First-principles data

r²SCAN+rVV10 predicts that the (010) surface of Sb2TeSe5 (Cmcm) (remark: perhaps lowered by a distortion) has a surface formation energy of 0.2 J/m².
hybrid DFT (HSE06) gives thallium zinc tin selenide (Tl2ZnSnSe4) (I-42m, No. 121) a formation energy per atom of -0.5 eV atom⁻¹.
DFT (r2SCAN) gives CsB3O5 (P212121) a mass per unit volume of 3.31 g cm⁻³, a signed distance to the hull of all other phases (positive above) of -19 meV/atom and a cohesive energy of the solid of 6.31 eV atom⁻¹. Measurements on CsB3O5 (P212121) find a density of 3.357 g/cm³ (single crystal).
DFT (r2SCAN) gives CoSc7Br12 (R-3) a calculated band gap E_g of 0.3 eV.
r²SCANh gives Ag24BiO4(PO4)7 (I23, No. 197) a formation energy per atom of -1.1 eV atom⁻¹.
DFT (r2SCAN) predicts that Ca7Ir16VO48 (P1) has a mass per unit volume of 7.73 g cm⁻³, a signed distance to the hull of all other phases (positive above) of 81 meV/atom and a cohesive energy of the solid of 5.11 eV atom⁻¹.
the study of a defect in DD-RSH-CAM (with r²SCAN+rVV10's lattice and size correction) gives a H_i center in bismuthinite (Bi2S3) (Pnma, No. 62) an E_A − E_VBM of the defect (DD-RSH-CAM) of 1.82 eV, a deepest defect level from the nearest band edge (DD-RSH-CAM) of 0.20 eV, a H_i donor transition level below the CBM, calculated with DD-RSH-CAM of 0.20 eV and a DD-RSH-CAM formation energy of H_i⁺ at the VBM referenced to H2 gas of -0.52 eV.
the study of doping limits (r²SCAN+rVV10, against HSE06's band edges) gives ordered InSb0.5P0.5 (I-42d, No. 122) an n-type doping limit below the conduction band minimum of -0.77 eV, a p-type pinning energy relative to the VBM of -0.62 eV and a lower of the two doping limits, each measured into the gap from its band edge of -0.77 eV.
DFT (r2SCAN) gives Ca2PI (R-3m) a net magnetic moment μ of 0.0 Bohr magnetons per atom.
DFT (PBEsol) gives a dilute Mn solute in Ti2Rh5Al (Pbam) an enthalpy of solution of Mn of 0.17 eV, an E_sol(Mn) at the solubility limit of 0.18 eV and a ΔV per Mn atom of -0.2 Å³.
DFT (PBEsol) predicts that a B1 LaSb(100) slab has a surface formation energy of 0.6 J/m².
r²SCAN, against HSE06's band edges gives a Sn_P center in MgBeSi2P4 (I-4, No. 82) a donor level below the CBM of 0.97 eV, an acceptor ionisation energy (E_A − E_V) of 1.59 eV, a min(E_T − E_V, E_C − E_T) for the deepest defect level of 0.97 eV, a defect emission peak energy of 1.34 eV and a classical carrier capture barrier ΔE_b of 1.76 eV.
hybrid DFT (HSE06) predicts that Sr3Ga3Ge2NbO14 (P321, No. 150) has a formation energy per atom of -2.4 eV atom⁻¹.
DFT (r2SCAN) predicts that tantalum molybdenum carbide (Ta4MoC4) (I4/m, No. 87) has a particle elongation (Gibbs–Wulff construction) of 1, a flatness of the minimum-surface-energy crystal shape of 1.02, a percentage of total facet area from the dominant form in the equilibrium morphology of 66 %, a weighted surface energy of the Wulff shape of 2.074 J/m², an energy of formation for a particle 5 nanometres in size of -0.388 eV atom⁻¹ and a sphericity of the equilibrium crystal shape of 0.81.
DFT (r2SCAN) predicts that intermetallic HoSc2Fe9 (R-3m, No. 166) has a shear modulus of 65 GPa and an E of 164 GPa.
DFT (r2SCAN) predicts that the (001) surface of NbAu (Cmme) has a surface formation energy of 1.1 J/m².
r²SCAN, of the electrons alone, at long wavelengths predicts that Ga4As2O9 (Pbam, No. 55) has an index of refraction of 1.936 and a double refraction of 0.028.
DFT (r2SCAN) predicts that intermetallic Ir3Zn8 (C2/m, No. 12) has a mean atomic volume of 14 Å³ per atom.
DFT (r2SCAN) gives a Se_i center in Cr3Si-type Nb3Si an effective volume of one added selenium atom of 24.3 Å³ and a change in total magnetic moment of the cell on adding one Se atom of 0.00 μB.
DFT (r2SCAN) predicts that intermetallic Zr2V3Ni (P63/mmc, No. 194) has a maximum on-site magnetic moment of 0.80 μB, a net magnetization of 0.00 T, a magnitude of the spin polarisation P at the Fermi energy of 0.00 % and a min(E_non-FM) − E_FM of -12 meV per magnetic atom.
r²SCAN+rVV10 predicts that scheelite-type SrMoO4 (I41/a, No. 88) has a formation energy per atom of -2.8 eV atom⁻¹. In experiments on SrMoO4 (I41/a), the formation enthalpy is -371.3 kcal/mol (298 K).
r²SCAN+U gives the (100) surface of Ca3ZnNi4(SO4)8 (C2/m) (remark: perhaps lowered by a distortion) a surface formation energy of 0.7 J/m².
r²SCAN+rVV10 predicts that the (110) surface of monoclinic LiVO3 (C2/c) has a surface formation energy of 0.5 J/m².
DFT (r2SCAN) predicts that cubic ScN has a mass per unit volume of 4.30 g cm⁻³ and a cohesive energy of the solid of 6.59 eV atom⁻¹. As measured, it has a density of 4.21 g/cm³ (cubic, theoretical density) and a cohesive energy of 6.7 eV per atom (rock-salt).
the study of a defect in HSE06 (with r²SCAN's lattice and size correction) predicts that Br on O's site in CaTiGeO5 (C2/c) has a HSE06 donor charge transition level below the conduction band minimum of 0.46 eV, a defect acceptor ionization energy E_A − E_V calculated with HSE06 of 4.21 eV and a HSE06 energy separation between the deepest defect level and the nearest band edge of 0.46 eV.
DFT (r2SCAN) predicts that intermetallic Ni2Cu3Ga8 (Cmmm, No. 65) has a mass per unit volume of 7.63 g cm⁻³, a signed distance to the hull of all other phases (positive above) of 30 meV/atom, a cohesive energy of the solid of 3.56 eV atom⁻¹ and a total density of states (TDOS) at E_F of 0.28 per eV per atom.
DFT (r2SCAN) predicts that Mg7GeSb8F40 (P1, No. 1) has a mass per unit volume of 4.16 g cm⁻³, a signed distance to the hull of all other phases (positive above) of 59 meV/atom and a cohesive energy of the solid of 4.20 eV atom⁻¹.
DFT (r2SCAN) gives the (10-14) facet of sodium bismuth telluride (NaBiTe2) (R-3m, No. 166) a surface formation energy of 0.2 J/m².
hybrid DFT (HSE06) gives Pb9As4S15 (R3m) a calculated E_g^dir of 2.28 eV. In the lab, it shows a band gap of 1.6 eV (gratonite).
DFT (r2SCAN) predicts that the (01-12) facet of nickel oxide (Ni2O3) (R-3c, No. 167) has a surface formation energy of 1.1 J/m².
DFT (r2SCAN) predicts that calcium zirconium nitride (CaZr4N5) (I4/m, No. 87) has a formation energy per atom of -1.9 eV atom⁻¹.
hybrid DFT (HSE06) gives CaMgGeO4 olivine a calculated band gap E_g of 5.5 eV.